scandium molybdate in Pbcn | r2SCAN meta-GGA | average volume per atom: 18.2 A^3/atom
AlMg2CuTe4 in I-42m | HSE06 hybrid DFT | computed E_g: 2.54 eV
SrCa2O3 in P-3m1 | HSE06 hybrid DFT | HSE06 lattice thermal conductivity in the a direction at 300 K from the phonon BTE: 9.17 W/mK | lattice thermal conductivity along the b axis at 300 K from the Boltzmann transport equation with HSE06: 9.17 W/mK | BTE-predicted c-direction phonon thermal conductivity κ_ph at 300 K in HSE06: 7.80 W/mK | HSE06 BTE mean free path Λ_50 at 50% thermal conductivity accumulation at 300 K: 29.2 nm | average lattice thermal conductivity without isotope scattering at 300 K from the Boltzmann transport equation using HSE06: 8.78 W/mK | four-phonon scattering rate normalized to the total rate for heat-carrying phonons at 300 K (BTE at the HSE06 level): 6.8 %
Tl3BSe2S in P21/m, (011) surface plane | r2SCAN+rVV10 | E_surf: 0.24 J m-2